First-principles data

[DFT-PBEsol] La3NiPt2Sn2Zn (Amm2): lowest ω_opt(Γ) (< 0 if imaginary) = 67.86 1/cm
[HISS] ordered HfS1.4Se0.6 (Cm), two-dimensional structure, 1-layer: ionization potential = 6.93 eV
[hybrid DFT (HSE06)] CuFePd3 (Cmcm), (110) facet, 7.6 Å thick film (remark: doubtful): degree of spin polarisation around E_F = -13.54 %
[DFT-PBEsol] ordered In0.25Ga0.75Se, neutral In-site vacancy in a sheet, 32 atoms per supercell, pure elements as reference: defect formation energy = 2.31 eV
[optB88-vdW] As2Ga6PSb3 (P1), Te atom occupying a Sb lattice site (site 3 of 3), 1/6 substitution (remark: doubtful: it includes the strain energy of another functional's geometry): substitution energy E_sub = -0.12 eV
[hybrid DFT (HSE06)] Ge13Si (R3), Sn substituting for Ge (site 5 of 5), 1 in 52: theoretical largest spacing between adjacent energy levels near the Fermi level = 0.782 eV, theoretical ε(lowest unoccupied) − ε(highest occupied) = 0.782 eV
[DFT (r2SCAN)] Al (P4132), (001) surface, 5.2 Å film: average nearest-neighbor distance = 2.678 angstrom, slab thickness between the outermost nuclei = 4.582 angstrom, shortest interatomic contact = 2.641 angstrom
[HSE03] Sc8Ta (I4/mmm), (001) facet, 9.0 Å thick film: theoretical electronic band gap = 0.00 eV
[hybrid DFT (HSE06)] Ir3W (Pm-3m): theoretical electronic band gap = 0.00 eV
[rVV10] ordered ReS0.5SeTe0.5 (P-1), two-dimensional structure, 2 monolayers: ionization potential = 5.14 eV
[DFT-PBEsol] AgAuO3 (Cc): electron effective mass = 1.12 m0
[DFT (r2SCAN)] Li2Cu2TeO6 (C2/m), neutral Cu vacancy, 33-atom cell: mean radial shift ⟨Δr⟩ of the defect's first neighbours (negative if inward) = 0.187 angstrom, maximum atomic displacement in the host lattice = 0.269 angstrom
[DFT (r2SCAN)] ordered In0.8Ga0.2As0.4Sb0.6 (Imm2), (100) facet, 4.4 Å thick film: theoretical minimum direct band gap = 1.136 eV
[DFT (r2SCAN)] CuHfS3Tl (Cmcm), P atom occupying a S lattice site (3-fold site), 1/18 substitution: substitution energy E_sub = 2.27 eV
[rev-vdW-DF2] GaInS3 (Cmc2_1), two-dimensional structure, 1-layer: electron effective mass = 0.31 m0
[SevenNet-0 (machine-learned potential)] GeSi5C5Sn (P2), neutral C vacancy (site 2 of 3), 24-atom cell, from the pure elements: defect formation energy = 1.07 eV